Simulation summary

optB88-vdW//r2SCAN+rVV10 predicts that the reaction MoO2Cl2 → MoO2Cl* + Cl* at a full inhibitor layer of (dimethylamino)trimethylsilane (bound by SiMe3(NMe2) + F* → C2H6N* + SiC3H9F; 2.5 per nm²) on amorphous HfO2 with 6.7 F per nm² (1.19 nm² cell) (remark: not checked against measurements; one patch of a glass that a learned potential made; the slab has a lower form) has a reaction energy (from the separated reactants to the adsorbed products) of -1.06 eV.

r2SCAN+rVV10 gives the reaction Mo(CO)6 → Mo(CO)5* + CO* at a full inhibitor layer of trimethoxy(phenyl)silane (bound by SiPh(OMe)3 → SiC8H11O2* + CH3O*; 1.1 per nm²) on bare TiN(100) (1.78 nm² cell) (remark: not checked against measurements) a reaction energy (from the separated reactants to the adsorbed products) of -2.07 eV.